Computed values

## wurtzite Zn0.67Mg0.33O with Li on 4.17% of the cation sites and compensating vacancies on 2.08% of the O sites, stress-free, one quasi-random Zn30Mg16Li2O47 cell, lowest unconstrained path found for polarization reversal in 48 formula units
HSE06 on r2SCAN+rVV10 geometries results
calculated electronic band gap (at the transition state): 3.2 eV

## bare AlN(10-10), surface Al atom (bonded to 3 N, and to Cl of the adsorbate; 0.1 Å below the adsorbate-free surface's top heavy atom) beside reacted SiHCl3 (split into Cl2HSi (on Al and N) and Cl (on Al)), coverage 1.08 per nm²
r2SCAN+rVV10 results
remark: other products may be lower
shortest Al-N bond distance: 1.76 angstrom
longest Al–N bond length: 1.88 angstrom
interatomic distance of the Al-Cl bond (substrate to adsorbate): 2.30 angstrom